DFT results

LiSbTe₂ (space group R3̄m), v_Sb⁰, Sb-rich
functional: r2SCAN+rVV10
E_form: 1.24 eV

TiSi₁₇N₂₄ (space group Pm), (100) facet
functional: r2SCAN
surface energy: 2.48 J m-2

LaCoN2 (space group I-42d)
functional: r2SCAN
E_form: -0.58 eV per atom

Al₅In₆Cu₁₂TlS₂₄ (space group P1)
functional: r2SCANh
computed band-gap energy (incl. SOC): 1.48 eV
ρ: 4.41 g cm⁻³
energy above the lowest-energy combination of other phases: 6 meV atom⁻¹

LiBiSe2 (space group C2/c)
functional: r2SCAN+rVV10
ε_static (point-charge screening): 115.2

Zr-Co compound ZrCo₃ (space group Cmcm)
functional: r2SCAN
volume: 13.7 Å^3/atom

Sr3Ru4O16 (space group P-4)
functional: r2SCAN+U
shear modulus of elasticity: 18 GPa
Young's modulus E: 47 GPa

Na₃LaO₆ (space group P1)
functional: r2SCAN
ρ: 4.00 g cm⁻³
energy above the lowest-energy combination of other phases: 48 meV atom⁻¹
atomization energy per atom: 4.05 eV per atom

TaTi₂O₂N (space group P6̄m2)
functional: r2SCAN
B_0: 248 GPa

Ti₁₅O₁₄N₇ (space group R3)
functional: r2SCAN
volume: 11.3 Å^3/atom

Ni₇PtGa₁₆S₃₂ (nickel platinum gallium sulfide) (space group Cm)
functional: r2SCAN+rVV10
total magnetic moment per atom: 0.00 μB per atom

Sc₂TeO₆ (space group P321), (101̄0) facet
functional: r2SCAN
surface energy: 1.50 J m-2

Na3(CO3)F (space group R-3c)
functional: G0W0 from r2SCAN
computed E_g (G0W0): 8.71 eV

Fe3Rh2Al (space group P4/mmm), (101) surface
functional: r2SCAN
surface energy: 2.62 J m-2

NaTe₂ (sodium telluride) (space group I4/mcm)
functional: r2SCAN
ρ: 4.92 g cm⁻³
energy above the lowest-energy combination of other phases: 93 meV atom⁻¹
DOS at the Fermi level: 0.30 per eV per atom

Ta-Fe compound Ta₄Fe₃ (space group P6/mmm), (101̄2) facet
functional: r2SCAN
work function Φ: 4.20 eV